Calculated properties

crystal & space group & system & method & remark & result \\
\hline
tetragonal Ta & P4₂/mnm, No. 136 & interstitial Mn & r²SCAN & - & Bader charge of Mn -1.18 e; magnetic moment of Mn 0 μB; relaxation volume 12.7 Å³; shortest Mn-Ta distance 2.16 Å \\
interstitially incorporated Mn in amorphous Si₂N₂O & - & charge state +1, averaged over cells & r²SCAN & a learned potential made the glass; the guest binds to a flaw of the glass in some cells & Bader charge of Mn (at the start of migration) 1.25 e; net spin moment (at the start of migration) 4 μB; distance from Mn to its nearest atom (at the start of migration) 1.90 Å; strain energy of the glass (at the start of migration) 4.06 eV \\
cubic Ni₃Si & Pm3̄m, No. 221 & Mn on the Si site & r²SCAN & - & Bader charge of Mn 0.72 e; magnetic moment of Mn 3.61 μB; relaxation volume 3.6 Å³; shortest Mn-Ni distance 2.49 Å \\
Re & P63/mmc & Mn on Re's site & r²SCAN & - & Bader charge of Mn 0.53 e; magnetic moment of Mn 2.89 μB; relaxation volume -1.6 Å³; shortest Mn-Re distance 2.73 Å \\
orthorhombic Mo₂C & Pbcn, No. 60 & interstitial Mn & r²SCAN & - & Bader charge of Mn 0.07 e; magnetic moment of Mn 1.83 μB; relaxation volume 12.4 Å³; shortest Mn-C distance 2.17 Å; shortest Mn-Mo distance 2.33 Å \\
TiAl3 & I4/mmm & Mn migration by the vacancy mechanism, starting from Mn on Al's site and a vacancy of Al, whose lowest pair has Mn moved to Ti's site & r²SCAN & - & Bader charge of Mn (at the transition state) -0.37 e; magnetic moment of Mn (at the transition state) 3.58 μB; relaxation volume (at the transition state) -1.0 Å³; shortest Mn-Al distance (at the transition state) 2.65 Å; shortest Mn-Ti distance (at the transition state) 2.81 Å \\
an extra Mn atom in organosilicate glass (SiCOH) with one methyl group to each Si & - & charge +2, mean over cells' lowest sites & r²SCAN & the glass is a bond-switching model & Bader charge of Mn 1.56 e; net spin moment 5 μB \\
MoC & P-6m2 & Mn migration by the vacancy mechanism, on Mo's site, paired with a vacancy of Mo & r²SCAN & - & Bader charge of Mn (in the lowest state) 0.95 e; magnetic moment of Mn (in the lowest state) 0.67 μB; relaxation volume (in the lowest state) -6.6 Å³; shortest Mn-C distance (in the lowest state) 2.04 Å \\